Computed values

Calculations on LaPI in C2/m with r2SCAN+rVV10 yield a ΔH<sub>f</sub> of -1.55 eV/atom.
Calculations on HgPd<sub>2</sub>Se<sub>3</sub> in No. 164 with r2SCAN+rVV10 yield a shear modulus G of 24 GPa and a modulus of elasticity in tension of 65 GPa.
With r²SCAN, we obtain for CoGeZn in No. 62 a magnetic moment of 0.00 Bohr magnetons per atom.
With r2SCAN+U, we obtain for BrCoI<sub>5</sub>Th in No. 4 a site magnetic moment (max.) of 2.59 μ_B, a μ_0M_s of 0.00 T and an energy of the lowest non-ferromagnetic order relative to the ferromagnetic state of -1 meV per magnetic atom.
With r2SCAN+U, we obtain for Cu3Mn5O12 in Im-3 a calculated minimum vertical gap between the valence and conduction bands of 0.52 eV.
Calculations on GePdSe in No. 29 with r²SCAN yield a ΔH<sub>f</sub> of -0.44 eV/atom.
With r2SCAN+D3, we obtain for Bi<sub>3</sub>K<sub>3</sub>O<sub>8</sub> in No. 147 a V/N of 18.2 A^3/atom.
Calculations on MnSc<sub>5</sub>Si<sub>4</sub> in No. 12 with GGA-PBE yield a V/N of 18.2 A^3/atom.
With r²SCAN, we obtain for GaNa<sub>2</sub>Sb in No. 225 a ΔH<sub>f</sub> of -0.27 eV/atom.
With GGA-PBE, we obtain for Be<sub>5</sub>MgN<sub>4</sub> in No. 186 a magnetic moment of 0.00 Bohr magnetons per atom.
With r2SCAN+U, we obtain for Ruddlesden-Popper Cr<sub>2</sub>O<sub>7</sub>Sr<sub>3</sub> a magnetic moment of 0.00 Bohr magnetons per atom.
With r²SCAN, we obtain for Al<sub>2</sub>As<sub>7</sub>Y<sub>6</sub> in No. 148 a V/N of 23.9 A^3/atom.
Calculations on As<sub>4</sub>FO<sub>6</sub>Tl in No. 1 with rev-vdW-DF2 yield a magnetic moment of 0.00 Bohr magnetons per atom.
Calculations on LaSiI in P-3m1 with r2SCAN+rVV10 yield a ρ<sub>calc</sub> of 5.34 g cm⁻³, a decomposition energy ΔE<sub>d</sub> (compound minus competing phases) of -23 meV per atom, a cohesive energy of the solid of 4.78 eV/atom and an electronic density of states at the Fermi level N(E<sub>F</sub>) of 0.29 per eV per atom.
Calculations on N<sub>2</sub>VW in No. 57 with r²SCAN yield an incompressibility of 291 GPa.
With r²SCAN, we obtain for Au<sub>2</sub>CuKS<sub>2</sub> in No. 13 a ρ<sub>calc</sub> of 6.10 g cm⁻³, a decomposition energy ΔE<sub>d</sub> (compound minus competing phases) of 3 meV per atom and a cohesive energy of the solid of 3.46 eV/atom.
With GGA-PBE, we obtain for FeTe<sub>2</sub>Ti<sub>5</sub> in No. 140 a V/N of 17.5 A^3/atom.
With r2SCAN+D3, we obtain for MgO<sub>6</sub>V<sub>3</sub> in No. 4 a ρ<sub>calc</sub> of 4.63 g cm⁻³ and an electronic density of states at the Fermi level N(E<sub>F</sub>) of 0.15 per eV per atom.
With r²SCAN, we obtain for CaCeO<sub>3</sub> in No. 62 an incompressibility of 127 GPa.
Calculations on Ni<sub>2</sub>Ta in No. 227 with r²SCAN yield a ΔH<sub>f</sub> of -0.24 eV/atom.
Calculations on Li<sub>2</sub>LuO<sub>4</sub>Y in No. 4 with HSE06 yield a calculated band gap of 5.71 eV.
With HSE06, we obtain for AsCaNa in No. 216 a ΔH<sub>f</sub> of -0.95 eV/atom.
With r²SCAN, we obtain for InCrSe2 in P63/mmc a current spin polarization along the optimal direction of 0.0 %, a largest altermagnetic band splitting of 0.00 eV, a mean altermagnetic band splitting of 0.000 eV and an energy gain of the most stable altermagnetic configuration over the lowest non-altermagnetic one of -9.0 meV per magnetic atom.
When Sb2O3 (phase not stated) is measured, the formation enthalpy is -165.4 kcal/mol (291 K). Calculations on diantimony trioxide (Sb<sub>2</sub>O<sub>3</sub>) in No. 216 with GGA-PBE yield a ΔH<sub>f</sub> of -0.92 eV/atom.
With r²SCAN, we obtain for CaTiF6 in Fm-3m a ρ<sub>calc</sub> of 2.40 g cm⁻³ and a cohesive energy of the solid of 5.42 eV/atom.
Calculations on B<sub>2</sub>FeO<sub>4</sub> in No. 2 with r2SCAN+U yield a magnetic moment of 0.00 Bohr magnetons per atom.
Calculations on Cs<sub>3</sub>Ge<sub>5</sub>Ni in No. 155 with r²SCAN yield a ΔH<sub>f</sub> of -0.12 eV/atom.
Calculations on BiCuSe<sub>2</sub> in No. 156 with r2SCAN+rVV10 yield a V/N of 24.1 A^3/atom.
With r²SCAN, we obtain for LuNi<sub>2</sub>Si<sub>2</sub> in No. 139 an incompressibility of 153 GPa.
With r²SCAN, we obtain for HgLi<sub>2</sub>O<sub>2</sub> in No. 70 a V/N of 11.5 A^3/atom.
With r²SCAN, we obtain for O<sub>3</sub>SiSr<sub>3</sub> in No. 121 a high-frequency dielectric constant ε<sub>∞</sub> (r2SCAN) of 5.80.
Calculations on Gd2LuIrS6 in P21/c with the learned potential PET-OMATPES, at its own relaxed structure and not DFT's yield a relaxed volume (MLIP only) of 20.82 A^3/atom, a formation energy (MLIP relaxation, no DFT) of -1.825 eV/atom and an energy above the hull after geometry optimization with a machine-learning force field alone of 68 meV per atom.